Simulation summary

| Compound | Space group | Method | Theoretical band gap [eV] |
|---|---|---|---|
| Sn5Se7 | C2/m | DFT-HSE06 | 0.00 |